Calculated properties

| crystal | case | functional | remark | result |
|---|---|---|---|---|
| 4H-SiC | interstitial B, 4H polytype, charge +1 | r2SCAN | such values missed their lab check | average change in carbon 1s binding energy from its perfect-crystal value for 3 atoms 1.7 Å from the defect center (initial-state approximation) 1.55 eV; average change in carbon 1s binding energy from its perfect-crystal value for 3 atoms 2.8 Å from the defect center (initial-state approximation) 0.12 eV; average change in carbon 1s binding energy from its perfect-crystal value for 3 atoms 3.5 Å from the defect center (initial-state approximation) 0.58 eV |
| diamond (C) | Mg at a substitutional site, charge -2 | r2SCAN | such values missed their lab check | average change in carbon 1s binding energy from its perfect-crystal value for 4 atoms 1.8 Å from the defect center (initial-state approximation) -4.82 eV; average change in carbon 1s binding energy from its perfect-crystal value for 11 atoms 2.6 Å from the defect center (initial-state approximation) -1.68 eV |